DFT results

According to DFT-r2SCAN, ordered Si0.5Ge0.5 [P63mc, #186] has a calculated smallest direct gap of 1.076 eV. According to GW (G0W0 from r2SCAN), ordered Mg0.5Zn0.5S [Pmc21, #26] has a calculated smallest direct gap of 4.452 eV.